Computed values

| Compound | Space group | System | Theory | Remark | Result |
|---|---|---|---|---|---|
| Ru(0001) with one fcc-bound H atom per top-layer Ru atom | - | C atom (in C16H41HfN4, which has no bond to the surface; bonded to 2 H, N and C; C-N 1.50 Å, C-C 1.52 Å; one of 3 alike) of reacted Hf(NEt2)4 (turned into C16H41HfN4 (with H from the slab, with no bond to the surface)), surface coverage 0.63 nm⁻² | r²SCAN+rVV10 | other products may be lower | shortest C-H bond distance 1.09 Å; C-H bond length (max) 1.10 Å; perpendicular height above the outermost heavy atom of the adsorbate-free substrate 4.0 Å |
| gas-phase dissociative ionization e⁻ + As(NHMe)3 → As(NHMe)2 + NHMe⁺ (rearranged) + 2 e⁻ | - | - | ωB97M-V//ωB97X-D3(BJ) | not checked against measurements | thermodynamic threshold (T = 0 K) 8.69 eV |
| bilayer of GaSe-type Ga2SSe (Se-Ga-Ga-S from the bottom) on PtSe2 sliding from AbC AccA to AbC BaaB stacking | - | bottom-up stacking notation, uppercase anions, strained into a commensurate 1×1 cell | r²SCAN+rVV10 | not checked against measurements; the shear stress is rough | peak interlayer shear stress (out of AbC BaaB stacking) 352 MPa |
| diamond cubic silicon | - | Feᵢ-Ga_{Si}, μ_tot(q = +1) = 4 μB, μ_tot(q = 0) = 3 μB | HSE06 + one-dimensional multiphonon theory | the carrier changes its orbital on the way; from an extrapolated curve; other routes probably dominate; such values missed their lab check badly, and real capture can be far faster | direct multiphonon hole capture cross-section at 300 K, charge state 0 1.1e-17 cm²; direct multiphonon hole capture cross-section at 150 K, charge state 0 4.7e-18 cm²; direct multiphonon hole capture cross-section at 450 K, charge state 0 1.8e-17 cm²; direct multiphonon hole capture coefficient at 300 K for the defect in charge state 0 1.7e-10 cm³/s; activation energy of the hole capture cross section near 300 K for charge state 0 0.03 eV |
| Ta₅N₆ | P6₃/mcm | diffusion of interstitial H, without tunneling correction, parallel to [001] (fastest direction), H₂ pressure of 1 bar, dilute-solution approximation, ignoring compound precipitation | RPBE + harmonic transition-state theory on rescaled r²SCAN geometries and vibrations | not checked against measurements; the real crystal is probably full of vacancies, unlike this ideal one | log₁₀[Φ/(atoms m⁻¹ s⁻¹)] at 100 °C -13.0; log₁₀[Φ/(atoms m⁻¹ s⁻¹)] at 400 °C 1.4; log₁₀[Φ/(atoms m⁻¹ s⁻¹)] at 800 °C 8.1 |
| gas-phase ligand exchange Cu(dmap)2 + SiH2I2 → Cu(dmap)I + SiH2IOCH(CH2N(CH3)2)(CH3) | - | dmap: 1-dimethylamino-2-propoxide | PW6B95-D3(BJ)//ωB97X-D3(BJ) | not checked against measurements; part of the path wasn't followed, so the barrier may be higher | transition-state enthalpy at 298 K (relative to the separated reactants, doublet path) -63.6 kJ/mol |
| LiF(100) | - | ligand transfer F* + BCl3 → Cl* + BFCl2, which hands Cl to a top Li atom (originally bonded to 5 F), 1.18 nm² cell | r²SCAN+rVV10 | - | ZPE correction to E_ads before reaction 0.03 eV; ZPE correction to the reaction energy (separated reactants → separated products) 0.02 eV |
| reaction AlCpCl* → Al(Cp)* + Cl* on Al-terminated D023-ZrAl3(110) | - | - | rev-vdW-DF2 | this method missed its lab check | activation energy (E_a) relative to the adsorbed reactant state 0.16 eV |
| silicon nitride wet-etch step in which aqueous HF with HCl breaks the Si-N bond of the model cluster Si(NHSiH₃)(NH₂)₂-NH₂ | - | extra explicit H2O: 3, etchant: 1 mol/L, preassociated, mechanism: associative | r²SCAN-D4/SMD//B3LYP-D4 | this method missed its lab check; the change with temperature is unreliable; ωB97M-V's Si-N barriers are far below those from measured etch rates | log10(k_Eyring/s⁻¹) per bond at 80 °C with 1 mol/L pre-associated etchant 8.3 |
| Mo3Si | Pm-3n | Cu migration by the interstitial mechanism | RPBE on r²SCAN geometries | not checked against measurements | activation energy for migration in three dimensions 0.24 eV; transition-state solution energy of Cu, highest saddle, vs. elemental bulk Cu 6.01 eV |
| anatase (titanium dioxide) | - | Y_{Ti}-Y_{Ti}, charge -1, spin 1/2, about C1 symmetry, nucleus: Y with 6 O at 2.10 to 2.28 Å, part of the defect, 4.64 Å from the atom with the most spin | r²SCAN on HSE06 geometries | the isotropic part lacks core polarization | ⁸⁹Y isotropic hyperfine coupling constant 0.29 MHz; axial component b of the ⁸⁹Y hyperfine tensor (where A∥ = a + 2b) -0.02 MHz |
| W diffusion in bulk fcc Ir | - | - | GGA-PBEsol | the same calculation in r2SCAN missed its lab check | E_m of the W–vacancy complex on Ir sites 3.34 eV |
| wurtzite AlN | P63mc | Ca on Al's site, charge 0, spin 1/2, about Cs symmetry, nucleus: Al with 4 N at 1.87 to 1.90 Å, 4.53 Å from the atom with the most spin, mean of 2 alike | PBEsol on HSE06 geometries | the isotropic part lacks core polarization | isotropic hyperfine parameter a for ²⁷Al -0.47 MHz; ²⁷Al dipolar hyperfine coupling b (A_∥ = a_iso + 2b) 1.79 MHz |
| Al(iPr-amd)Cl₂* → AlCl₂* + iPr-amd* over Al-terminated Ni₂Al₃(101̄1) | - | iPr-amd: N,N'-diisopropylacetamidinate | rev-vdW-DF2 | this method missed its lab check | activation energy (E_a) relative to the adsorbed reactant state 0.65 eV; transition-state energy relative to the gas-phase reactant -1.07 eV |
| Ga interstitial near the amorphous Al₂O₃/amorphous InGa₃Zn₂O₈ interface | - | 1.8 Å past interface 1 into the amorphous InGa₃Zn₂O₈, for q = +3 bound to 4 O, for q = +1 bound to 3 O + 1 Zn | HSE | one site in one model; one charge is only metastable; the glass itself may hold the carrier; includes a wider rearrangement of the stack; not converged with the cell's size; an unsure charge correction; its depth differs with its charge; this method missed its lab check; includes rebonding | vertical charge transition level above the VBM of amorphous InGa₃Zn₂O₈ (charge +2 → +3) 0.67 eV; Franck-Condon shift in the final state of the +2 → +3 charge transition 2.75 eV; mass-weighted distortion ΔQ (+3/+2) 19.7 amu^½ Å |
| ZnTe:Na (F-43m, N_Na = 5.6×10²⁰ cm⁻³, 3.12% of Zn sites) | - | periodically repeated neutral impurity, at the pure host's r2SCAN+rVV10 lattice constants, SOC not included | LAK on r²SCAN geometries | not checked against measurements | Fermi level depth below the valence band maximum (undoped host, rigid-band approximation, same hole concentration) 0.161 eV; Fermi-level density of states N(E_F) for the same number of holes in rigid host bands 5.2e+21 per eV per cm³ |